| Formula | Symmetry | Case | Functional | Remark | Result |
|---|---|---|---|---|---|
| RhAl(110) slab with Al/Rh termination and a C2H5 adsorbate layer | - | simulation cell of 1.01 nm² in the surface plane | RPBE//rev-vdW-DF2 | not checked against measurements; a forced packing, past saturation | mean formation energy per adsorbate (9.9 per nm², against CH4(g) and H2(g)) 3.39 eV |
| CuAu-ordered Ga0.5Al0.5As | P-4m2, no. 115 | Ag-for-Al substitution, chemically ordered alloy | HSE06 | a charge may not be stable | highest stable charge 1 e |
| α-cristobalite SiO2(101) with 4.9 single silanols per nm² | - | band of the bend of CH bonded to two C and Hf (the 6th highest in wavenumber of 6 such; 3 modes per cell) at the reacting site after the step O-Hf(C5H5)(NMe2)2* → O-HfH(C5H5)(NMe2)* + MeN=CH2 (earlier: HfCp(NMe2)3 binds at O-H and loses NMe2 as HNMe2), 1.6 nm² cell | r²SCAN+rVV10 | not checked against measurements; the product may have lower forms | infrared intensity (per cell, field normal to the surface) 63 km/mol |
| Al3Sc | Pm-3m | B migration by the interstitial mechanism, under 1 bar each of B2H6 and H2, as if the solution stayed dilute and no compound formed | RPBE + harmonic transition-state theory on rescaled r²SCAN geometries and vibrations | not checked against measurements | log10 of the permeability in atoms/(m s) (100 °C) -11.9; log10 of the permeability in atoms/(m s) (400 °C) 5.7 |
| Cu | Fm-3m | free-standing 0.62 nm thick (111) film, 3 atomic layers, with 9 Cl atoms/nm² adsorbed in an ordered layer on the top face, 300 K, current along [1-21] | r2SCAN | not checked against measurements; the adsorbed atoms are so close that they probably repel and overlap | ballistic conductance per width (Fermi level shifted by -0.2 eV) 9.04 G₀/nm; ballistic conductance per width (Fermi level shifted by -0.1 eV) 9.15 G₀/nm; ballistic conductance per width (Fermi level shifted by +0.1 eV) 9.37 G₀/nm; ballistic conductance per width (Fermi level shifted by +0.2 eV) 9.87 G₀/nm |
| 4H-silicon carbide | - | Ru interstitial defect, 4H polytype, charge +2, atom: Si with 4 C at 1.77 to 2.01 Å and 1 Ru at 2.16 Å, 2.2 Å from the defect | HSE06 ΔSCF on r²SCAN geometries | such values missed their lab check; the frozen core may make Si's shifts 10 to 20% too large | core-level Si 2p binding-energy shift (relative to the same site in the perfect crystal) 1.47 eV; core-level Si 2p binding-energy shift (relative to the mean over Si's sites in the perfect crystal) 1.49 eV |
| HCl-adsorbed aminated monoclinic HfO2(001) (3.8 HCl/nm² on a surface with 3.8 bridging NH2/nm² and 3.8 bridging OH/nm²) | - | removal of one surface atom as H2O(g), lateral cell area of 1.05 nm² | rev-vdW-DF2//r²SCAN+rVV10 | not checked against measurements; a rebuilt layer, which a real surface needn't reach; an upper bound; the starting surface has a lower form | removal energy (at the easiest site found, with any ligands taken from the surface) 2.10 eV |
| silicon | Fd-3m, no. 227 | Si-site Ge impurity at the 90-degree Shockley partial dislocation, Burgers vector 1/6⟨112⟩, line along ⟨110⟩, glide plane (111), core structure: glide set, with the double-period reconstruction, one defect per 15.4 Å of line | dielectric-dependent r²SCAN hybrid on r²SCAN geometries | the same calculation in r2SCAN missed its lab check | binding energy to the dislocation (positive if they attract, charge 0) 0.09 eV |
| Ti(NMe2)4 adsorbed on bare Mo(110) | - | coverage 0.89 per nm², intact | r²SCAN+rVV10 | - | shortest bond from adsorbate Ti to surface Mo 2.85 Å; shortest bond from adsorbate N to surface Mo 2.23 Å; largest change in Ti-N bond length on adsorption 0.205 Å; largest change in C-H bond length on adsorption 0.026 Å; largest change in C-N bond length on adsorption 0.024 Å |
| amorphous In-Ga oxide (In:Ga = 1:1) | - | O atom (of a hydroxyl; neighbours Ga at 1.87 Å (which has 4 O), Ga at 2.22 Å (4 O), In at 2.36 Å (6 O); H at 0.987 Å; 0.99 Å from the defect) at interstitial H (charge -1; as a hydroxyl; nearest metals Ga at 2.4 Å, Ga at 2.5 Å, In at 2.7 Å, In at 2.7 Å and Ga at 2.7 Å) | LAK ΔSCF on r²SCAN geometries | a learned potential made the glass; metals trap two of the electrons, and in HSE06 such forms are almost never as stable as charge +1; includes a lasting rearrangement of the glass; without the cell's charged background, about 0.2 eV higher per unit of positive charge | core-level O 1s binding-energy shift (relative to its element's mean in the defect-free film) 1.70 eV |
| bare TiN(100) surface | - | C atom (bonded to O and 2 C, and to Ti of the surface) of intact adsorbed acetone, surface coverage 0.86 nm⁻² | r²SCAN ΔSCF on r²SCAN+rVV10 geometries | not checked against measurements | core-level C 1s binding-energy shift (relative to C bonded to O and 2 C in gaseous acetone, after adding the adsorbate-free surface's work function) -6.27 eV; initial-state part of the C 1s shift (relative to C bonded to O and 2 C in gaseous acetone, after adding the adsorbate-free surface's work function) -2.64 eV; final-state (screening) part of the C 1s shift (relative to C bonded to O and 2 C in gaseous acetone, after adding the adsorbate-free surface's work function) -3.63 eV |
| a-InGaZnO4 (cooling rate 3 K/ps) | - | O atom (bonded to 2 In and 2 Zn; 2.45 Å from the defect) at an O vacancy holding two H (charge +2; as one H on metal and a hydroxyl; the missing O was bonded to 2 In and 1 Zn; nearest metals In at 2.1 Å, Zn at 2.1 Å, In at 2.2 Å, Ga at 2.9 Å and Zn at 3.4 Å) | LAK on r²SCAN geometries | such values missed their lab check; a learned potential made the glass | quadrupole coupling C_Q of ¹⁷O -3.90 MHz |
| reaction Ti(C6H6)* → Ti(cyclo[CCHCHCHCHCH])* + H* on Si-terminated C49-TiSi2(021) (axes a < c < b) | - | - | rev-vdW-DF2 | this method puts whole depositions too far uphill | reaction energy (each species adsorbed separately) 0.39 eV |
| isolated neutral Ar–Rh atom pair | - | lowest state found, referenced to the free atoms | scalar-relativistic r²SCAN | not checked against measurements | interaction energy (0.25 Å apart) 8604.3 eV; interaction energy (0.3 Å apart) 5720.2 eV; interaction energy (0.35 Å apart) 3950.8 eV; interaction energy (0.4 Å apart) 2745.1 eV; interaction energy (0.45 Å apart) 1969.5 eV; interaction energy (0.5 Å apart) 1452.6 eV |
| amorphous Si3N4 with 4.3 NH2 and 4.3 NH per nm² | - | reaction N-H* + HfCpCl3 → N-Hf(C5H5)Cl2* + HCl (HfCpCl3 = trichloro(cyclopentadienyl)hafnium), 1.16 nm² cell | ωB97M-V//r²SCAN+rVV10 | not checked against measurements; its edge-sharing tetrahedra may be unusually reactive; one patch of a glass that a learned potential made; the slab has a lower form | reaction energy (from the separated reactants to the separated products) -0.42 eV |
| gaseous Zr(SH) | - | name: (sulfanyl)zirconium | binary-encounter-Bethe (BEB) theory on Hartree-Fock orbitals with an ωB97M-V threshold | not checked against measurements; Hartree-Fock's electronic state may differ from DFT's; a ground state's spin is unsure | total electron-impact ionization cross section at 8 eV 0.567 Å²; total electron-impact ionization cross section at 10 eV 1.63 Å²; total electron-impact ionization cross section at 12 eV 3.10 Å²; total electron-impact ionization cross section at 15 eV 5.06 Å²; total electron-impact ionization cross section at 20 eV 7.46 Å²; total electron-impact ionization cross section at 30 eV 9.77 Å² |
| amorphous AlF3 | - | ligand transfer F* + AlCl(CH3)2 → Cl* + AlF(CH3)2, which hands Cl to a top Al atom (originally bonded to 5 F), lateral cell area of 1.39 nm² | transition-state theory on ωB97M-V//r²SCAN+rVV10 | r2SCAN+rVV10 missed its lab check on barriers; a higher saddle may lie on the way; a lower path may exist; one site of one small amorphous model; the barrier may be largely the molecule's release from another site; the products lie above the transition state | log10 of the rate constant of crossing the barrier in s⁻¹ (from the adsorbed state, 150 °C) 1.8; log10 of the rate constant of crossing the barrier in s⁻¹ (from the adsorbed state, 250 °C) 3.9; log10 of the rate constant of crossing the barrier in s⁻¹ (from the adsorbed state, 350 °C) 5.3 |
| one adsorbed Au atom at an A-type step (square, {100}-like step face) on Au(111) | - | - | transition-state theory on r²SCAN+rVV10 | this method missed its lab check on barriers | rate per path of hopping on the terrace (25 °C) 6.8e+09 s⁻¹; rate per path of hopping on the terrace (100 °C) 1.9e+10 s⁻¹ |
| homogeneous gas reaction in which Pt(CH2CHCH2)2 oxidatively adds Si2H6 to afford Pt(CH2CHCH2)2(SiH3)2 | - | - | PW6B95-D3(BJ)//ωB97X-D3(BJ) | the same calculation in ωB97M-V missed its lab check on activation energies | activation enthalpy at 298 K (from separated reactants, singlet path) 37.4 kJ/mol |
| ZrO2 in the antipolar Pbca structure with a cation-site Sn doping level of 25% | - | zero stress, one Zr24Sn8O64 special quasirandom structure (SQS) | r²SCAN+rVV10 | - | effective coordination number of Sn 6.9; mean bond length of Sn 2.132 Å; effective coordination number of Zr 6.8; mean bond length of Zr 2.149 Å; effective coordination number of O 3.5; mean bond length of O 2.143 Å |
| wurtzite Al0.83Sc0.17N with Lu on 12.5% of the cation sites | - | stress-free, one quasi-random Al34Sc8Lu6N48 cell, uniform polarization reversal through the layered hexagonal structure | LDA | the same calculation in r2SCAN+rVV10 missed its lab check; real films switch at far lower fields | intrinsic coercive field from the path's steepest slope (forward) 12.6 MV/cm; intrinsic coercive field from the path's steepest slope (backward) 13.5 MV/cm |
| gaseous HfClBr | - | name: bromochlorohafnium | binary-encounter-Bethe (BEB) theory on Hartree-Fock orbitals with an ωB97M-V threshold | not checked against measurements; Hartree-Fock's electronic state may differ from DFT's; spin-contaminated | total electron-impact ionization cross section at 10 eV 0.461 Å²; total electron-impact ionization cross section at 12 eV 1.03 Å²; total electron-impact ionization cross section at 15 eV 3.02 Å²; total electron-impact ionization cross section at 20 eV 6.13 Å²; total electron-impact ionization cross section at 30 eV 9.53 Å²; total electron-impact ionization cross section at 50 eV 11.7 Å² |
| the aqueous cleavage of the Si-O bond of Si(OH)3-OHf(OH)3 (a cluster model of a silicate of Hf) by acid hydrolysis with H3O⁺ | - | 3 further explicit waters, etchant at 1 mol/L, associative path | LC-ωPBE-D3(BJ)/SMD//B3LYP-D4 | this method missed its lab check; the metal has fewer neighbors than in many solids, so may react far more easily than its film; the metal may hold too few waters; forms with a further bridge, which can be much lower, were left out | Gibbs energy barrier at 25 °C (largest rise from the reactants or any minimum reached first) 72.8 kJ/mol; log10 of the Eyring rate per bond in s⁻¹ (25 °C, 1 mol/L of etchant) 0.0 |
| cubic yttria | - | F-for-O substitution, charge 0, spin 1/2, about C1 symmetry, nucleus: O with 4 Y at 2.21 to 2.29 Å, 2.21 Å from the atom with the most spin | HSE06 | this charge is never the stable one | net p spin on the atom (in its PAW sphere) 0.013 electrons |
| fully strained Al0.25Ga0.75N on (0001) GaN | - | Al atom (bonded to 4 N at 1.83 to 2.29 Å; 2.7 Å from the defect's centre; 1.7 Å into the Al0.25Ga0.75N from the interface at the N face (000-1) of GaN) at an N vacancy (charge +3; 0.9 Å into the GaN from the interface at the N face (000-1) of GaN) in a stack | HSE06 ΔSCF | atoms' shifts narrowly missed their lab check; one small model of the interface; the alloy is an ordered stand-in; the frozen core made Al's shifts 12% off in test molecules | core-level Al 2p binding-energy shift (relative to the same atom without the defect) 1.64 eV |
| otherwise clean Si0.5Ge0.5(001)-2×1 with its in-plane lattice constant fixed to that of Si (strain −2.0%) | - | reaction SiH2* → SiH* + H* (decomposition of an adsorbed fragment; the group's H moves to a surface Ge atom that is bonded to its site) bridging neighbouring atoms of two dimers in one row (Si and Si), 2.36 nm² slab cell | r²SCAN+rVV10 | one random arrangement of the alloy; the reference surface relaxed to a lower form | zero-point correction to the activation barrier -0.09 eV; zero-point correction to the reaction energy -0.04 eV |
| Lu4Ni13C4 | Cmmm | r2SCAN structure, axes c < a < b | PBEsol | - | product ρλ of resistivity and mean free path (constant mean free path, along a) 24.5 ×10⁻¹⁶ Ω m²; product ρλ of resistivity and mean free path (constant mean free path, along b) 22.2 ×10⁻¹⁶ Ω m²; product ρλ of resistivity and mean free path (constant mean free path, along c) 27.5 ×10⁻¹⁶ Ω m²; product ρλ of resistivity and mean free path (constant mean free path, from the conductivity's mean over directions) 24.5 ×10⁻¹⁶ Ω m² |
| amorphous phase of In-Ga-Zn-O with 2:1:2 cation stoichiometry | - | O atom (bonded to 2 In and 2 Ga; 2.94 Å from the defect) at an O vacancy holding two H (charge +2; as one H on metal and a hydroxyl; the missing O was bonded to 1 In, 1 Ga and 2 Zn; nearest metals Zn at 1.8 Å, Zn at 2.0 Å, Ga at 2.2 Å, In at 2.9 Å and Zn at 3.3 Å) | r2SCAN | not checked against measurements; a learned potential made the glass; without the cell's charged background, about 0.2 eV higher per unit of positive charge; with the core hole its sign may differ | initial-state O 1s binding-energy shift (relative to its element's mean in the defect-free film) 0.14 eV; initial-state O 1s binding-energy shift (relative to the same atom without the defect) 0.05 eV |
| aqueous conversion of [Co(C6H5O7)(OH)(H2O)2]²⁻ (distorted octahedral, quartet, ligand bound by 1 alcohol OH and 2 carboxyl O, protonated at coordinated alcohol O) to [Co(C6H5O7)(OH)]²⁻ (tetrahedral, quartet, ligand bound by 1 alcohol OH and 2 carboxyl O, protonated at coordinated alcohol O) | - | balanced by liquid water; ligand, in any protonation state: citrate | r²SCAN-D4/SMD//B3LYP-D4 with no outer waters | not checked against measurements | standard Gibbs energy change at 25 °C 9.6 kJ/mol |
| amorphous Ga-Zn oxide (Ga:Zn = 5:1) | - | O atom (bonded to 3 Ga; 2.81 Å from the defect) at interstitial H (charge -1; as H on metal; nearest metals Ga at 1.7 Å, Ga at 2.0 Å, Ga at 2.5 Å, Zn at 2.9 Å and Ga at 3.1 Å) | r2SCAN | such values missed their lab check; a learned potential made the glass; usually not the lowest form at this charge | quadrupole coupling C_Q of ¹⁷O 4.83 MHz; field-gradient asymmetry η 0.65 |
| the gas-phase ligand exchange WCl6 + AlH(CH3)2 → WHCl5 + Al(CH3)2Cl | - | - | PBE0-D3(BJ)//ωB97X-D3(BJ) | not checked against measurements | activation enthalpy at 298 K (from separated reactants, singlet path) 11.2 kJ/mol |
| the aqueous reaction Br2 + Si(OH)3(SiH3) → SiBr(OH)3 + SiH3Br | - | undissociated molecules at 1 mol/L in pure water, no explicit solvent | ωB97M-V/C-PCM//B3LYP-D4 | checked against only a few measurements | Gibbs energy of reaction at 25 °C -300.3 kJ/mol |